Calculations on La<sub>Nb</sub> in KNbO<sub>3</sub> (potassium niobium oxide) (Pm) (1 in 6) with GGA-PBEsol yield a substitution energy of 4.06 eV.

With HISS, we obtain for a (110) film of Mg-Sc-Rh-Pd compound MgScRhPd (about 11 Å thick, with Cd for the outermost Mg) an average DOS within approximately ±0.2 eV of the Fermi level of 0.267 states/eV per atom.

With HSE, we obtain for a neutral Ni-on-Pt antisite (4-fold site) in La2Pt3NiGa4 (P-4m2) (30-atom cell, from the pure elements) (remark: doubtful: it includes the strain energy of another functional's geometry) an energy of formation of 1.20 eV.

Calculations on Al<sub>Ge</sub> (4-fold site) in strontium scandium iridium germanide Sr<sub>2</sub>ScIr<sub>4</sub>Ge<sub>3</sub> (P-4m2) (1 in 12) with HSE yield an average DOS within approximately ±0.4 eV of the Fermi level of 0.280 states/eV per atom.

With GGA-PBEsol, we obtain for Si substituting for In in InGa3P3Sb (Pm) (1 in 4) a calculated ε(lowest unoccupied) − ε(highest occupied) of 0.000 eV.

Calculations on a neutral Al-on-Ti antisite (site 1 of 2) in Ti4AlAsN2 (P-6m2) (32-atom cell) with SG4 yield an average DOS within approximately ±0.4 eV of the Fermi level of 0.449 states/eV per atom.

Calculations on a (001) film of Ni-Cu compound NiCu (about 12 Å thick, with Mn for the outermost Cu) with mBEEF yield an average DOS within approximately ±0.2 eV of the Fermi level of 0.683 states/eV per atom, a spin polarization around the Fermi energy of -49.76 % and a maximum local spin moment of 4.097 Bohr magnetons.

With GGA-PBEsol, we obtain for neutral V<sub>Al</sub> (site 3 of 3) in Ag-Al compound AgAl<sub>6</sub> (R-3m) (28-atom cell) an average DOS within approximately ±0.4 eV of the Fermi level of 0.364 states/eV per atom.

With GGA-PBEsol, we obtain for Al substituting for Nb in D022 NbPd3 (I4/mmm) (1 in 9) a substitution energy of -0.63 eV.

Calculations on neutral V<sub>Sn</sub> (site 2 of 3) in Mg-Pd-Sn compound Mg<sub>4</sub>Pd<sub>2</sub>Sn<sub>5</sub> (P2/m) (33-atom cell) with r²SCAN yield an average outward breathing displacement of the defect's nearest neighbours of -0.040 Å and a maximum atomic displacement in the host lattice of 0.270 Å.

With HSE, we obtain for Mn<sub>Cu</sub> in Ti-Cu-Al compound Ti<sub>3</sub>CuAl<sub>2</sub> (P2/m) (1 in 4) a substitution energy of 1.54 eV.

With TASK, we obtain for HfBa<sub>2</sub>S<sub>2</sub>Se<sub>2</sub> (I4/mmm) (remark: doubtful) a hole eff. mass (directional harmonic avg.) of 0.922 m_0.

Calculations on a (100) film of samarium cobalt germanide SmCoGe (about 11 Å thick, with Sn for the outermost Ge) with PBEsol+DMFT yield a maximum dynamically screened moment of a d shell in the paramagnetic state of 0.206 Bohr magnetons, a max. instantaneous d moment of 1.461 Bohr magnetons and a quasiparticle mass enhancement factor m*/m<sub>b</sub> of 1.240.

With GAM, we obtain for CsCl-type InRh an average DOS within approximately ±0.4 eV of the Fermi level of 0.514 states/eV per atom.

Calculations on neutral V<sub>Mg</sub> in Ba-Mg-Al compound Ba<sub>3</sub>Mg<sub>2</sub>Al<sub>7</sub> (C2/m) (36-atom cell) with SG4 yield an average DOS within approximately ±0.4 eV of the Fermi level of 0.481 states/eV per atom.

Calculations on a (101)-oriented surface of Pd-Ni compound Pd<sub>5</sub>Ni (P4/mmm) (7.9 Å film) with PBEsol+DMFT yield a calculated VBM–CBM gap of 0.00 eV.